Computed values

PBEsol gives the (101) face of Ca-Ni-Cu compound CaNi₂Cu₄ (I4/mmm) (3.8 Å thick film) an E_surf of 1.83 J/m2.

HSE06 gives the (101) surface of Nb5Ir4Pd (P4/mmm) (11.2 Å film) (remark: doubtful: it includes the strain energy of another functional's geometry) an E_surf of 2.82 J/m2.

optB88-vdW gives the (100) face of barite (BaSO₄) (8.8 Å thick film) (remark: doubtful: it includes the strain energy of another functional's geometry) an E_surf of 0.91 J/m2.

HSE06 gives the (101) surface of Sc2RuZn2 (I4/mmm) (9.4 Å film) (remark: doubtful: it includes the strain energy of another functional's geometry) an E_surf of 1.78 J/m2.

HSE06 predicts that the (001) face of Pd-Ni-In compound Pd₆NiIn₅ (Immm) (12.9 Å thick film) (remark: doubtful: it includes the strain energy of another functional's geometry) has an E_surf of 0.85 J/m2.

PBEsol gives the (100) surface of BaSnNb2O8 (C2/m) (13.5 Å film) an E_surf of 1.56 J/m2.

PET-OMat-S (machine-learned potential) gives the (101̄0) face of MnFeSi (manganese iron silicide) (P6̄2m) (5.5 Å thick film) an E_surf of 2.30 J/m2.

HSEsol+SOC predicts that the (010) surface of Pb2Cd2S3Te (Cm) (6.1 Å film) (remark: doubtful: it includes the strain energy of another functional's geometry) has an E_surf of 0.28 J/m2.

HSE06 predicts that the (010) surface of CdGeN2 (Pna21) (3.4 Å film) has an E_surf of 1.38 J/m2.

Stillinger-Weber (force field) predicts that the (010) surface of Cd5STe4 (Cm) (9.0 Å film) has an E_surf of 0.61 J/m2.

LDA gives the (001) face of Ti-Pd compound TiPd₂ (I4/mmm) (4.3 Å thick film) (remark: doubtful: it includes the strain energy of another functional's geometry) an E_surf of 2.29 J/m2.

TM predicts that ordered W₀.₅Mo₀.₅(111) (Fd3̄m) (10.9 Å thick film) (remark: doubtful: it includes the strain energy of another functional's geometry) has an E_surf of 4.02 J/m2.

optB86b-vdW gives the (001) face of HfB (hafnium boride) (Cmcm) (8.0 Å thick film) (remark: doubtful: it includes the strain energy of another functional's geometry) an E_surf of 3.04 J/m2.

PBEsol predicts that the (100) surface of BaFeSi3 (I4mm) (12.7 Å film) (remark: doubtful) has an E_surf of 0.92 J/m2.

PBEsol+D3 predicts that the (100) face of In₂GaAl₂Sb₅ (indium gallium aluminum antimonide) (I4̄m2) (6.7 Å thick film) (remark: doubtful: it includes the strain energy of another functional's geometry) has an E_surf of 0.72 J/m2.

LDA predicts that ordered Zr₀.₅Ti₁.₅N(010) (Amm2) (6.9 Å thick film) (remark: doubtful: it includes the strain energy of another functional's geometry) has an E_surf of 2.48 J/m2.

r²SCAN gives half-Heusler CaAuBi(110) (9.7 Å thick film) an E_surf of 0.69 J/m2.

r²SCAN predicts that the (001) face of TaAlB (tantalum aluminum boride) (Cmcm) (4.6 Å thick film) has an E_surf of 2.62 J/m2.

r²SCAN predicts that the (100) face of Pt-Pd-Ni compound PtPd₃Ni₄ (I4/mmm) (7.5 Å thick film) has an E_surf of 1.96 J/m2.

r²SCAN gives the (001) face of HfNi₄P₂ (hafnium nickel phosphide) (P4₂/mnm) (5.3 Å thick film) an E_surf of 2.16 J/m2.

MS1 gives CsTlTeSe₂(010) (C2/m) (8.1 Å thick film) (remark: doubtful: it includes the strain energy of another functional's geometry) an E_surf of 0.23 J/m2.

SevenNet-l3i5 (machine-learned potential) gives L10 NbIr(101) (4.6 Å thick film) (remark: doubtful: the cells may differ in a second way, such as a distortion that only some of them made, so their differences needn't come from the stated change) an E_surf of 1.72 J/m2.

HSEsol predicts that the (001) surface of YAu2 (I4/mmm) (13.4 Å film) (remark: doubtful: it includes the strain energy of another functional's geometry) has an E_surf of 1.57 J/m2.

r2SCAN+SOC gives the (101) face of Sr-Ca-Au compound SrCa₂Au₃ (P4/mmm) (13.8 Å thick film) an E_surf of 0.88 J/m2.

r²SCAN gives the (101) face of Rh-In-Sn compound Rh₂In₂Sn (P4/mbm) (11.4 Å thick film) an E_surf of 1.11 J/m2.

HSE06 gives the (11-20) surface of TaWC2 (P-6m2) (5.9 Å film) (remark: doubtful: it includes the strain energy of another functional's geometry) an E_surf of 3.41 J/m2.

HSEsol gives the (101̄1) face of Pt-Cu compound PtCu₆ (R3̄) (12.9 Å thick film) (remark: doubtful: it includes the strain energy of another functional's geometry) an E_surf of 1.76 J/m2.

PBEsol predicts that ordered Hg₀.₅Zn₀.₅S(010) (Cm) (7.9 Å thick film) has an E_surf of 0.34 J/m2.

LDA gives the (112̄0) face of MgPbSnSe₃ (magnesium lead tin selenide) (P3m1) (4.1 Å thick film) (remark: doubtful: it includes the strain energy of another functional's geometry) an E_surf of 0.32 J/m2.

WC predicts that the (110) face of Ti-Ta-Ir compound Ti₂TaIr (P4/mmm) (4.4 Å thick film) (remark: doubtful: it includes the strain energy of another functional's geometry) has an E_surf of 2.26 J/m2.

HISS gives the (110) face of Au-Cu-Bi compound Au₅CuBi₄ (I4) (18.2 Å thick film) (remark: doubtful: it includes the strain energy of another functional's geometry) an E_surf of 0.40 J/m2.

PBEsol predicts that the (001) surface of layered perovskite Sr2RuO4 (I4/mmm) (19.0 Å film) has an E_surf of 0.75 J/m2.